First-principles data

Q: What does HSE06 hybrid DFT give for CaNiSi2 in P63/mmc (-1% uniaxial strain along [0001])?
A: The density of electronic states g(E) within roughly 0.2 eV on either side of the Fermi level is 0.246 states/eV per atom, the total energy per atom referenced to zero strain is 0.594 meV atom⁻¹ and the applied uniaxial stress (σ > 0 for tension) is -0.739 GPa.